DFT results

We ran ωB97M-V/SMD//B3LYP-D4 on the third transition state in the aqueous cleavage of the Sn-O bond of Sn(CH3)(OH)2-OSn(OH)2CH3 (a cluster model of a tin-oxo resist) by two HF (3 further explicit waters, etchant at 1 mol/L, its parts already together, a path on which the metal first binds the new group; at this point: Sn-O breaks) and found that its Wiberg bond order (WBO) of the tin–oxygen bond to the leaving group is 0.08, its net atomic charge of the tin centre from intrinsic atomic orbitals is 1.93 e and its IAO partial charge of the leaving oxygen atom is -0.90 e.

We ran ωB97M-V/SMD//B3LYP-D4 on the second transition state in the aqueous cleavage of the Sn-O bond of Sn(OH)3-OSn(OH)3 (a cluster model of SnO2) by HF2⁻ (6 further explicit waters, etchant at 1 mol/L, a path on which the metal first binds the new group; at this point: Sn-F forms) and found that its Wiberg bond order (WBO) of the tin–oxygen bond to the leaving group is 0.43, its net atomic charge of the tin centre from intrinsic atomic orbitals is 2.00 e, its IAO partial charge of the leaving oxygen atom is -0.87 e and its Wiberg bond index of the forming Sn–F bond is 0.06.

When the second intermediate in the cleavage of the Sn–O bond of the SnO2 cluster model Sn(OH)3-OSn(OH)3 by HF2⁻ in aqueous solution (3 further explicit waters, etchant at 1 mol/L, a path on which the metal first binds the new group; at this point: with the bond whole and a new group other than water on the metal) is calculated with ωB97M-V/SMD//B3LYP-D4, the Wiberg bond order (WBO) of the tin–oxygen bond to the leaving group is 0.37.

When intermediate IM2 in the attack of H3PO4 on Sn(OH)3-OSn(OH)3 (a molecular model of SnO2) leading to Sn–O cleavage in water (1 further explicit water, etchant at 1 mol/L, a path on which the metal first binds the new group; at this point: with the bond whole and a new group other than water on the metal) is calculated with ωB97M-V/SMD//B3LYP-D4, the Wiberg bond order (WBO) of the tin–oxygen bond to the leaving group is 0.36, the net atomic charge of the tin centre from intrinsic atomic orbitals is 2.02 e and the IAO partial charge of the leaving oxygen atom is -0.84 e.